Computed values

Q: What does transition-state theory on rev-vdW-DF2//r2SCAN+rVV10 give for bis(tert-butylimido)bis(dimethylamido)molybdenum adsorbed on a full inhibitor layer of acetic acid (bound by AcOH → C2H3O* + O* + ½ H2; 3.9 per nm²), less one molecule per cell, on clean molybdenum (110) surface (cell footprint 1.54 nm², gas pressure set to 10 Pa) (remark: not checked against measurements; with estimated vibrations)?
A: The log10 of the equilibrium fractional coverage by the intact molecule at 250 °C, ignoring reactions is -6.5.

Q: What does transition-state theory on ωB97M-V//r2SCAN+rVV10 give for iodoethane adsorbed on methylated amorphous SiO2 with 2.8 × 10¹⁴ Si-CH3/cm² and 1.4 × 10¹⁴ OH/cm² (SiOCH model) (cell footprint 1.45 nm², gas pressure set to 10 Pa) (remark: not checked against measurements; one patch of a glass that a learned potential made; the slab may have a lower form)?
A: The log10 of the equilibrium fractional coverage by the intact molecule at 250 °C, ignoring reactions is -7.8.

Q: What does transition-state theory on rev-vdW-DF2//r2SCAN+rVV10 give for bis(diethylamino)silane adsorbed on a full inhibitor layer of (dimethylamino)trimethylsilane (bound by SiMe3(NMe2) → SiC5H14N* + ½ H2; 2.0 per nm²) on clean tungsten (110) surface (cell footprint 1.48 nm², gas pressure set to 10 Pa) (remark: not checked against measurements; it binds more strongly between the inhibitors; rates may be too high at low temperature; with estimated vibrations)?
A: The log10 of the equilibrium fractional coverage by the intact molecule at 250 °C, ignoring reactions is -10.3.

Task: estimate the transition-state theory on r2SCAN+rVV10 result for tricarbonyl(1,3-cyclohexadiene)ruthenium adsorbed on a full inhibitor layer of butylphosphonic acid (bound by BuPO3H2 → PC4H10O3* + ½ H2; 5.7 per nm²) on clean ruthenium (0001) surface (cell footprint 1.57 nm², gas pressure set to 10 Pa) (remark: not checked against measurements; the reference layer relaxed to a lower form; with estimated vibrations).
Answer: log10 of the equilibrium fractional coverage by the intact molecule at 250 °C, ignoring reactions -9.3

Task: estimate the transition-state theory on rev-vdW-DF2//r2SCAN+rVV10 result for MoCl5 adsorbed on a full inhibitor layer of dichlorodimethylsilane (bound by SiMe2Cl2 + H* → SiC2H6Cl* + HCl; 3.6 per nm²), less one molecule per cell, on amorphous Al2O3 with 7.2 OH per nm² (1.11 nm² cell, gas at 10 Pa) (remark: not checked against measurements; one patch of a glass that a learned potential made; the slab has a lower form; with estimated vibrations).
Answer: log10 of the equilibrium fractional coverage by the intact molecule at 400 °C, ignoring reactions -9.4

Task: estimate the transition-state theory on r2SCAN+rVV10 result for bis(ethylcyclopentadienyl)ruthenium adsorbed on β-Si3N4(0001) surface terminated with 6.0 OH nm⁻² and 6.0 NH nm⁻² (cell footprint 1.50 nm², gas pressure set to 10 Pa) (remark: not checked against measurements; the slab has a lower form).
Answer: log10 of the equilibrium fractional coverage by the intact molecule at 250 °C, ignoring reactions -6.2

Q: What does transition-state theory on ωB97M-V//r2SCAN+rVV10 give for N,N-dimethylaniline adsorbed on amorphous HfO2 surface with an OH density of 6.7 nm⁻² (cell footprint 1.19 nm², gas pressure set to 10 Pa) (remark: not checked against measurements; one patch of a glass that a learned potential made)?
A: The log10 of the equilibrium fractional coverage by the intact molecule at 250 °C, ignoring reactions is -2.2.

Q: What does transition-state theory on optB88-vdW//r2SCAN+rVV10 give for WF6 adsorbed on a full inhibitor layer of acetylacetone (enol) (bound by Hacac → C5H7O2* + ½ H2; 3.4 per nm²), less one molecule per cell, on bare TiN(100) (1.78 nm² cell, gas at 10 Pa) (remark: not checked against measurements; it binds more strongly between the inhibitors; its electronic state is in doubt; the adsorbed precursor is ionized, so this holds only at about one per cell; with estimated vibrations)?
A: The log10 of the equilibrium fractional coverage by the intact molecule at 400 °C, ignoring reactions is -3.3.